Calculated properties

With PET-OMat-S (machine-learned potential), we obtain for Hf$_{2}$Zr$_{2}$C$_{2}$SeS (No. 187) (P$\bar{6}$m2-ordered, unlike-pair fraction 37%) a total energy with respect to the P$\bar{6}$m2 configuration with 32% unlike-atom pairs of 1.615 meV/atom.